First-principles data

Calculations on the point defect V_Pd[0] (next to 2 Ca, 2 Nb and 8 Pd) in CaNbPd6 (P4/mmm) (supercell size: 32 atoms, reference: pure elements) with r²SCAN yield a defect formation energy of 1.87 eV. With MACE-MPA-0 (machine-learned potential), we obtain for the point defect Cu_i[0] in Ba4Bi2O (P21/m) (supercell size: 28 atoms, reference: pure elements) a defect formation energy of 0.94 eV. Calculations on the point defect V_Ba[0] in Ba2SrHf2O7 (I4/mmm) (supercell size: 24 atoms, reference: pure elements) with GGA-PBEsol yield a defect formation energy of 8.47 eV. With r²SCAN+SOC, we obtain for the point defect Rh_i[0] in La2Rh4AuAs3 (P-4m2) (supercell size: 30 atoms, reference: pure elements) (remark: doubtful: it includes the strain energy of another functional's geometry) a defect formation energy of 1.66 eV.